First-principles data

| compound | symmetry | case | theory | remark | result |
|---|---|---|---|---|---|
| orthorhombic PbSnSeTe | #25 | Bi substituting for Te (next to 4 Pb and 2 Sn), substitution level 1/8 | HSE06 | - | calculated gap between filled and empty levels 0.000 eV |
| monoclinic CuAg$_{3}$Cd$_{2}$I$_{8}$ | #5 | - | GFN1-xTB (tight binding) | - | calculated band gap 2.67 eV |
| Mo2CrRuN4 | P3m1 | (11-20) surface, 7.0 Å film | r2SCAN | - | density of states within about 0.2 eV of the Fermi level 0.566 states/eV per atom |
| orthorhombic Zr$_{4}$AgAu$_{3}$Zn$_{8}$ | #44 | - | r2SCAN+rVV10+SOC | doubtful: it includes the strain energy of another functional's geometry | formation energy -0.38 eV/atom |
| trigonal Ta$_{2}$W$_{2}$S$_{5}$Se$_{3}$ | #156 | neutral Ta-on-W antisite (site 1 of 2), supercell of 36 atoms | OFR2 | - | density of states within about 0.4 eV of the Fermi level 0.438 states/eV per atom |
| monoclinic Cs$_{2}$GeBr$_{3}$Cl$_{2}$I | #8 | - | AM05 | doubtful: it includes the strain energy of another functional's geometry | formation energy -1.39 eV/atom |
| Ba5Mg4Ga | P4/mmm | - | HSE06 | doubtful: it includes the strain energy of another functional's geometry | formation energy -0.12 eV/atom |
| Cu | Fm-3m | Cr substituting for Cu, 1 in 27 | r2SCAN | - | density of states within about 0.4 eV of the Fermi level 0.293 states/eV per atom; net spin moment of the cell 4.06 μB; largest spin moment on one atom 3.488 μB |
| tetragonal NbPd$_{8}$ | #139 | - | SevenNet-l3i5 (machine-learned potential) | - | bulk modulus 187 GPa |
| tetragonal ordered IrGa$_{0.2}$Al$_{0.8}$ | #123 | neutral Ga-on-Ir antisite (site 1 of 3), supercell of 40 atoms | HSE12s | - | density of states within about 0.4 eV of the Fermi level 0.251 states/eV per atom |
| tetragonal CoNi$_{6}$Sb | #123 | neutral Ni vacancy (next to 8 Ni and 4 Sb), supercell of 32 atoms | PBEsol+DMFT | - | largest lasting moment of a d shell in the paramagnet 1.458 μB; largest instantaneous moment of a d shell 1.809 μB |
| MnAlSi | P4/nmm | - | MS-B86bl | doubtful: it includes the strain energy of another functional's geometry | formation energy -0.31 eV/atom |